DFT results

Q: What does hybrid DFT (HSE06) give for neutral interstitial S (S_{i}) in S7Y5 (C2/m) (36 atoms/cell)?
A: The electronic DOS in a window of about ±0.4 eV centered on the Fermi energy is 0.084 states/eV per atom.

Q: What does hybrid DFT (HSE06) give for a neutral Sn vacancy (VSn) in Rh6SbSn (Fm-3m) (32 atoms/cell)?
A: The electronic DOS in a window of about ±0.4 eV centered on the Fermi energy is 0.586 states/eV per atom.

Q: What does OFR2 give for Ni6Co3Cu2Al (Immm)?
A: The electronic DOS in a window of about ±0.4 eV centered on the Fermi energy is 0.996 states/eV per atom, the electron spin polarization in an energy window around E_F is -55.21 % and the maximum local spin moment is 1.843 μB.

Q: What does vdW-DF-cx give for S substituting for Se (site 2 of 2) in Sc4BiAsSe2 (P2/m) (1 in 8)?
A: The electronic DOS in a window of about ±0.4 eV centered on the Fermi energy is 0.451 states/eV per atom.